DFT results

With r2SCAN+rVV10, we obtain for the reaction Si2H6(g) → Si2H5* + H* (dissociative adsorption) at the two atoms of one dimer (bare Ge and bare Ge) on clean (2×1)-reconstructed Si0.75Ge0.25(001) under −1.0% epitaxial strain, matched to Si (2.36 nm² surface cell) (remark: one random arrangement of the alloy) a length of the new Si-Ge bond in the product of 2.38 Å and a length of the new H-Ge bond in the product of 1.54 Å.
With r2SCAN+rVV10, we obtain for the reaction SiCl2(g) → SiCl2* (addition to dangling bonds; the Si atom bridges the two sites) at the two atoms of one dimer (bare Ge and bare Ge) on clean Ge(001)-(2×1) (2.56 nm² surface cell) a length of the new Si-Ge bond in the product (shorter of two) of 2.35 Å and a length of the new Si-Ge bond in the product (longer of two) of 2.37 Å.
With r2SCAN+rVV10, we obtain for the reaction Si2H6(g) → Si2H5* + H* (dissociative adsorption) at the two atoms of one dimer (bare Ge and bare Ge) on clean (2×1)-reconstructed Si0.5Ge0.5(001) under −2.0% epitaxial strain, matched to Si (2.36 nm² surface cell) (remark: one random arrangement of the alloy) a length of the new Si-Ge bond in the product of 2.38 Å and a length of the new H-Ge bond in the product of 1.54 Å.